{"formula": "Sr2Am(PO4)2", "sg": "R-3m", "xc": "r²SCAN", "magnetic moment [Bohr magnetons per atom]": 0.54}
{"formula": "LiNiH3", "sg": "Pm-3m", "xc": "r²SCAN", "σ_abs/V for a small spherical nanoparticle in water at λ = 400–700 nm [μm²/μm³]": 47, "σ_abs/V for a small spherical nanoparticle in water at λ = 700–1350 nm [μm²/μm³]": 7.9}